Crystal  Space group  Case  Method  Remark  Result  lab value
CaLa2SnN  P4/mmm  -  hybrid DFT (HSE06)  -  calculated band gap 0.0 eV  -
Hf3TiCN3  Amm2  -  DFT-PBEsol  -  mean atomic volume 11 Å³ per atom  -
Ni2PdSi2  P4/mbm  -  SevenNet-0 (machine-learned potential)  without LO-TO splitting  highest-frequency Γ mode without LO–TO splitting 351 cm^-1  -
W2MnRu  Fm-3m  -  RPA@PBEsol  doubtful: it includes the strain energy of another functional's geometry  formation energy from the elements 0.3 eV atom⁻¹  -
Ti5Ga  Cmmm  +2% uniaxial strain along [001]  hybrid DFT (HSE06)  -  average DOS within approximately ±0.2 eV of the Fermi level 0.905 states/eV per atom  -
MoPt5  Cmmm  -  DFT-PBEsol  -  lowest Γ-point phonon frequency excluding acoustic modes (imaginary reported as negative) 95.99 cm^-1  -
Li2YScSe2S2  P2/m  -  PET-OMat-S (machine-learned potential)  -  formation energy from the elements -1.7 eV atom⁻¹  -
Al5P4As  Imm2  -  revTPSS  doubtful: it includes the strain energy of another functional's geometry  formation energy from the elements -0.6 eV atom⁻¹  -
cubic TiS2  Fd-3m  -  DFT (r2SCAN)  -  longitudinal wave velocity of the polycrystalline aggregate 5.629 km s⁻¹; transverse wave speed c_T in a polycrystalline solid 3.296 km s⁻¹; θ_D^el 403.1 K  TiS2 (P-3m1): Debye temperature 234 K (powder, calorimetric, from T^3 term, counting one atom per formula unit, low-temperature heat capacity)
Ti2Al  P63/mmc  -  SCAN+rVV10  -  mean atomic volume 16 Å³ per atom  -
Cd4SSeTe2  P3m1  -  PBEsol+D3(BJ)  without LO-TO splitting  highest-frequency Γ mode without LO–TO splitting 293 cm^-1  -
CdHgS2  P3m1  1 + 1 superlattice  DFT (r2SCAN)  -  volumetric mass density 6.085 g/cm3; ⟨d_NN⟩ 2.553 Å; a 4.181 Å; cell parameter along the c axis 6.797 Å; Cd–neighbour distance averaged over the 4 closest atoms 2.548 Å; Hg–neighbour distance averaged over the 4 closest atoms 2.566 Å  -
CaTlSbBr2Cl4  C2  -  DFT (LDA)  doubtful: it includes the strain energy of another functional's geometry  formation energy from the elements -1.5 eV atom⁻¹  -
Ga4PSb3  R3m  -  hybrid DFT (HSE06)  -  calculated band gap 0.0 eV  -
Ta2CSeS  Cm  -  rVV10  -  mean atomic volume 17 Å³ per atom  -
Ti2Sn  I4/mmm  -  PET-OMat-S (machine-learned potential)  without LO-TO splitting  highest-frequency Γ mode without LO–TO splitting 245 cm^-1  -